Simulation summary

Crystal  Symmetry  Theory  Resistivity times mean free path along worst axis [×10⁻¹⁶ Ω m²]
tetragonal Ca4In3Ge  P4/mmm, No. 123  DFT (r2SCAN)  14.5